Simulation summary

1. dissociation of SiH$_2$F* into SiHF* and H* on the Si-terminated HfSi(210) surface (lattice parameters b < c < a): rev-vdW-DF2 (remark: not checked against measurements) reaction energy for separately adsorbed reactants and products 0.11 eV
2. reaction Hf(CH3O)(MeCp)2(CH3)(NH2)* → Hf(CH3O)(MeCp)2(NH2)* + CH3* on Hf/N-terminated HfN(100): optB88-vdW//rev-vdW-DF2 (remark: this method puts whole depositions too far uphill) reaction energy for separately adsorbed reactants and products -1.15 eV
3. HfSiO$_4$ in non-crystalline form, reaction Si-O + HCl → Si-Cl + H-O of one molecule with one Si-O bond, lowest located in a site search for this bond type: r2SCAN+rVV10 (remark: this method missed its lab check on reaction energies; a learned potential made the glass; the search is unsure in glasses with a metal; the attacked bond doesn't fully break) ΔE$_r$ with respect to the isolated gas molecule and the empty glass host (exothermic if < 0) -0.64 eV
4. beta-Si$_3$N$_4$ (0001) surface bearing 6.0 NH$_2$ and 6.0 NH per nm², etch step (*N)2Si(OH)2 + H2O(g) + NH3(g) → (*N)Si(OH)3 + *NH + NH3(g) (H2O breaking the Si-N back bond, with NH3 as the proton's relay; once the site has reacted with 1 H2O; the site also has a dative bond to *NH2), periodic surface cell, 1.50 nm² in area: ωB97M-V//r2SCAN+rVV10 (remark: not checked against measurements; other bonds change too) overall reaction energy, separated reactants to separated products -1.58 eV, most favorable ΔE$_r$ among the sites examined, with reactants and products both at infinite separation -1.64 eV, reaction energy with products still adsorbed, relative to the separated reactants -1.95 eV, desorption energy (E$_{des}$) of the gas-phase product 0.36 eV
5. the reaction CH2NCH* → CH2* + HCN* on Al-terminated Ni2Al3(10-11): rev-vdW-DF2 (remark: not checked against measurements) reaction energy for separately adsorbed reactants and products -0.80 eV
6. splitting of chemisorbed CHNH into adsorbed CNH and a hydrogen adatom on Al-terminated NiAl(100): optB88-vdW//rev-vdW-DF2 (remark: not checked against measurements) reaction energy for separately adsorbed reactants and products 0.52 eV
7. hydroxylated α-Al2O3(0001), with 15.3 bridging OH per nm², reaction O-H* + (O)2Al(OiPr)* → (O)3Al* + iPrOH (later ligand exchange; following O-H* + AlMe2(OiPr) → O-AlMe(OiPr)* + CH4 and then O-H* + O-AlMe(OiPr)* → (O)2Al(OiPr)* + CH4; the grafted Al is bonded to two O and one OH of the surface), 1.37 nm² cell: RPBE//r2SCAN+rVV10 (remark: not checked against measurements) E$_{rxn}$ to fully separated products 1.15 eV, energy change of reaction up to the adsorbed products 0.44 eV, E$_{des}$ of the gaseous product 0.72 eV
8. elementary step CH$_2$NH$_2$* + * → CH$_2$* + NH$_2$* on Si-terminated Mo$_5$Si$_3$(110): r2SCAN+rVV10//rev-vdW-DF2 (remark: not checked against measurements) reaction energy for separately adsorbed reactants and products -1.08 eV
9. OH* → H* + O* on C-precovered Rh(211) (7.5 C/nm²), slab area 1.07 × 10⁻¹⁴ cm² per cell: RPBE//rev-vdW-DF2 (remark: not checked against measurements; the surface itself rearranges; the search may have missed a lower arrangement of the layer; may include a further rebuilding of the surface) reaction energy for separately adsorbed reactants and products 0.25 eV
10. reaction C6H6* → cyclo[CCHCHCHCHCH]* + H* on Si-terminated Mo3Si(110) precovered with 17.7 Si per nm², slab area 1.35 × 10⁻¹⁴ cm² per cell: r2SCAN+rVV10//rev-vdW-DF2 (remark: not checked against measurements; the surface itself rearranges; the layer rearranges into a lower form than its reference; the search may have missed a lower arrangement of the layer) reaction energy for separately adsorbed reactants and products -0.38 eV
11. the reaction BHN(C(CH3)(NCH3))(CH3)* → Me-amd* + BH* on Ru(10-11), Me-amd: N,N'-dimethylacetamidinate: r2SCAN+rVV10//rev-vdW-DF2 (remark: not checked against measurements) reaction energy for separately adsorbed reactants and products -0.17 eV
12. the reaction CH4* → CH3* + H* on Al-terminated D023-ZrAl3(110): RPBE//rev-vdW-DF2 (remark: not checked against measurements) reaction energy for separately adsorbed reactants and products 0.30 eV
13. OSG network (SiCOH) of composition Si$_{30}$C$_{10}$O$_{55}$H$_{30}$ with a third as many CH3 groups as silicon atoms, reaction Si-O + CH3OH → Si-OCH3 + H-O of one molecule with one Si-O bond, one bond chosen as representative, 1.64 Å long, coordination 3 O + 1 C at the attacked Si and 2 Si at the leaving O, angle at that O 132°: PBE0-D3(BJ) on r2SCAN+rVV10 geometries (remark: the same calculation in r2SCAN+rVV10 missed its lab check on reaction energies; the glass is a bond-switching model) ΔE$_r$ with respect to the isolated gas molecule and the empty glass host (exothermic if < 0) 0.25 eV
14. decomposition of SiH$_3$CH$_3$* to SiH$_2$CH$_3$* + H* on Ni/Si-terminated NiSi(111) preloaded with 1.9 (Cp)/nm², slab area 1.54 × 10⁻¹⁴ cm² per cell: rev-vdW-DF2 (remark: not checked against measurements; an adsorbed state may be short-lived) reaction energy for separately adsorbed reactants and products -1.19 eV
15. step AlH(CH$_3$)$_2$I* + Cu* -> AlH(CH$_3$)I* + Cu(CH$_3$)* over Al/Cu-terminated η2-CuAl(001), axes b < c < a: optB88-vdW//rev-vdW-DF2 (remark: this method puts whole depositions too far uphill) reaction energy for separately adsorbed reactants and products -0.42 eV
16. step in which adsorbed Ni(CH$_3$)Cl and adsorbed H react to give adsorbed NiCl and adsorbed CH$_4$ on Ni(111): RPBE//rev-vdW-DF2 (remark: this method puts whole depositions too far uphill) reaction energy for separately adsorbed reactants and products -0.19 eV